Simulation summary

r2SCAN+D3(BJ) gives Bi2Ge3O9 (P63/m, no. 176) (-1.2% (11-20) biaxial strain) a hole mass (harmonic mean over directions) of 1.356 m_e, an energy relative to the unstrained cell of 2.040 meV/atom and a mean in-plane stress, positive in tension of -1.595 GPa.

PET-OMat-S (machine-learned potential) gives Ir7Mn2 (P-31m, no. 162) (remark: not the ground state) a bulk modulus of 230 GPa.

rVV10 predicts that C2H14F4O5SeZr (P-1, no. 2) has a shear modulus (Hill average) of 9.82 GPa, a Young's modulus (Hill average) of 25.79 GPa and a Poisson's ratio (Hill average) of 0.313.

revTPSS gives MoCoSi (Pnma, no. 62) (remark: doubtful: it includes the strain energy of another functional's geometry) a formation energy of -0.56 eV/atom.

DFT (PBEsol) gives Sr2PtNi3 (R-3m, no. 166) a density of states within about 0.2 eV of the Fermi level of 0.847 states/eV per atom, a shear modulus (Hill average) of 41.63 GPa, a Young's modulus (Hill average) of 109.8 GPa, an elastic constant C11 of 153.6 GPa, an elastic constant C12 of 70.79 GPa and an elastic constant C13 of 73.06 GPa.

vdW-DF-cx predicts that BaTl2Se2O8 (R-3m, no. 166) has a hole mass (harmonic mean over directions) of 2.748 m_e.

OFR2 predicts that Ca2AlBiO6 (I4/m) (remark: doubtful) has a hole mass (harmonic mean over directions) of 1.916 m_e.

vdW-DF-cx gives KTlI2 (R-3m, no. 166) (at 6 gigapascals) (remark: doubtful: it relaxed to a cell whose proportions differ from the given one's by over 8%) a mean electron effective mass of 0.77 m_e.

r2SCAN meta-GGA gives zincblende MgTe (-3% uniaxial deformation along [111]) a lattice constant a of 6.434 Å, a density of 3.792 g/cm³, a mean distance to the nearest neighbour of 2.770 Å, a shortest distance from Te to its first shell of neighbours of 2.770 Å, a longest distance from Te to its first shell of neighbours of 2.792 Å and a mean transverse strain of 0.860 %. Experimentally, unstrained MgTe (wurtzite, P63mc) has a density of 3.85 g/cm³. Experimentally, unstrained MgTe (zincblende, F-43m) has a = 6.42 Å.

HSE06 hybrid DFT predicts that YAgCd (C2/m, no. 12) (same cell size and shape as YAgAl) has a computed band gap of 0.00 eV.

EAM (force field) predicts that Au3Cu2 (R-3m, no. 166) has an elastic constant C44 of 32.73 GPa, a Poisson's ratio (Hill average) of 0.395, a longitudinal speed of sound in a polycrystal of 3.530 km/s, a transverse speed of sound in a polycrystal of 1.468 km/s and an elastic Debye temperature of 199.9 K.

rVV10 predicts that C10H4N4S4 (P21/c, no. 14) has a lowest optical phonon at the zone centre (negative if imaginary) of 40.48 cm⁻¹.